DFT results

## gas-phase dissociative electron attachment e⁻ + SiMe(NC4H8) → Si(NC4H8) + CH3⁻, ligand: pyrrolidino
r²SCAN-D4//ωB97X-D3(BJ) results
remark: not checked against measurements
thermochemical reaction threshold ΔE(0 K): 2.97 eV

## gas-phase dissociative ionization e⁻ + Pt(allyl)2 → Pt(allyl) + allyl⁺ + 2 e⁻
B2GP-PLYP-D3(BJ)//ωB97X-D3(BJ) results
remark: not checked against measurements
thermochemical reaction threshold ΔE(0 K): 12.15 eV

## gas-phase ion-pair formation e⁻ + GaBr3(NCMe) → GaBr3⁻ + MeCN⁺ + e⁻, NCMe: acetonitrile
B2GP-PLYP-D3(BJ)//ωB97X-D3(BJ) results
remark: not checked against measurements
thermochemical reaction threshold ΔE(0 K): 10.97 eV

## gas-phase dissociative ionization e⁻ + Nb(O)Me2 → Nb(O)Me⁺ + CH3 + 2 e⁻
B2GP-PLYP-D3(BJ)//ωB97X-D3(BJ) results
remark: not checked against measurements
thermochemical reaction threshold ΔE(0 K): 10.21 eV

## gas-phase reaction e + C2H5Br → CH2BrCH2 + H⁺ + 2e, parent molecule: bromoethane
r²SCAN-D4//ωB97X-D3(BJ) results
thermochemical reaction threshold ΔE(0 K): 17.57 eV

## gas-phase ion-pair formation e⁻ + MoMeF4 → MoMeF3⁺ + F⁻ + e⁻
r²SCAN-D4//ωB97X-D3(BJ) results
remark: not checked against measurements
thermochemical reaction threshold ΔE(0 K): 9.61 eV

## gas-phase reaction e + CClBrI → CBrI + Cl⁺ + 2e
PBE0-D3(BJ)//ωB97X-D3(BJ) results
remark: not checked against measurements
thermochemical reaction threshold ΔE(0 K): 16.22 eV

## the gas-phase ion-pair formation e⁻ + BMe2(SMe) → BMe(SMe)⁺ + CH3⁻ + e⁻
PBE0-D3(BJ)//ωB97X-D3(BJ) results
remark: not checked against measurements
thermochemical reaction threshold ΔE(0 K): 10.71 eV